First-principles data

Q: What does HSE06 hybrid DFT give for W_Si in β-silicon carbide (3C polytype, charge +1, spin 1/2, about D2d symmetry, nucleus: Si with 4 C at 1.88 to 1.89 Å, 6.18 Å from the atom with the most spin, mean of 8 alike) (remark: the isotropic part lacks core polarization)?
A: The weakest principal silicon-29 hyperfine coupling is -1.89 MHz, the ²⁹Si A-tensor principal component of second-largest magnitude is -1.89 MHz and the largest-magnitude principal value of the ²⁹Si hyperfine tensor is -2.34 MHz.

Q: What does HSE06 hybrid DFT give for Pt on Si's site next to S on Si's site in diamond cubic Si (Fd-3m) (charge +1, spin 1/2, about C1 symmetry, nucleus: Si with 4 Si at 2.35 to 2.37 Å, 3.86 Å from the atom with the most spin, mean of 2 alike) (remark: the isotropic part lacks core polarization)?
A: The weakest principal silicon-29 hyperfine coupling is -30.9 MHz, the ²⁹Si A-tensor principal component of second-largest magnitude is -32.3 MHz and the largest-magnitude principal value of the ²⁹Si hyperfine tensor is -45.8 MHz.